First-principles data

AlCu2Sn3 (No. 42) by DFT (r2SCAN) => average distance from Sn to its 15 nearest neighbors 3.203 angstrom